Simulation summary

tetragonal Pb2 Se1 Te1 (No. 123); PET-MAD-S 1.6 (machine-learned potential); E_mix (ref. PbTe and PbSe, both Fm-3m) 36.71 meV atom⁻¹